First-principles data

Formula & Case & Method & Remark & Result \\
\hline
α-quartz SiO2(0001) with 9.7 geminal silanols per nm² & etch step (*O)SiF3 + HBr(g) → *OH + SiBrF3(g) (HBr breaking the last Si-O back bond; once the site has reacted with 1 HF), 1.44 nm² cell & transition-state theory on RPBE//r2SCAN+rVV10 & r2SCAN+rVV10 missed its lab check on barriers & log₁₀[r(1 Torr, 25 °C)/s⁻¹] for reaction from the gas phase (r per free site) -30.4; log₁₀[r(1 Torr, 250 °C)/s⁻¹] for reaction from the gas phase (r per free site) -16.5; log₁₀[r(1 Torr, 600 °C)/s⁻¹] for reaction from the gas phase (r per free site) -9.0 \\
Si(100)-(2×1), with one H on each dimer atom & etch step (*Si)2(*SiH)Si(OH) + HF(g) → (*Si)(*SiH)SiF(OH) + *SiH (HF breaking the Si-Si back bond), 1.18 nm² cell & transition-state theory on HSE06-D3(BJ)//r2SCAN+rVV10 & r2SCAN+rVV10 missed its lab check on barriers; a lower path may exist & log₁₀[r(1 Torr, 25 °C)/s⁻¹] for reaction from the gas phase (r per free site) -21.4; log₁₀[r(1 Torr, 250 °C)/s⁻¹] for reaction from the gas phase (r per free site) -11.1; log₁₀[r(1 Torr, 600 °C)/s⁻¹] for reaction from the gas phase (r per free site) -5.6; base-10 logarithm of the first-order rate constant in s⁻¹ for reaction of the adsorbed reactant at 25 °C -19.1; base-10 logarithm of the first-order rate constant in s⁻¹ for reaction of the adsorbed reactant at 250 °C -5.7; base-10 logarithm of the first-order rate constant in s⁻¹ for reaction of the adsorbed reactant at 600 °C 1.5 \\
otherwise hydrogen-terminated Si(001) 2x1 surface & reaction SiH2Cl2(g) → SiHCl2* + H* (dissociative adsorption) at the two atoms of one dimer (bare Ge and bare Ge), surface cell area 2.36 nm² & transition-state theory on RPBE//r2SCAN+rVV10 & r2SCAN+rVV10 missed its lab check on barriers & log10 of the gas-surface reaction rate in s⁻¹ per free site at a reactant gas pressure of 1 Torr and 400 °C -4.6; log10 of the gas-surface reaction rate in s⁻¹ per free site at a reactant gas pressure of 1 Torr and 600 °C -3.2; log10 of the gas-surface reaction rate in s⁻¹ per free site at a reactant gas pressure of 1 Torr and 800 °C -2.3; log10 of the gas-surface reaction rate in s⁻¹ per free site at a reactant gas pressure of 1 Torr and 1000 °C -1.6 \\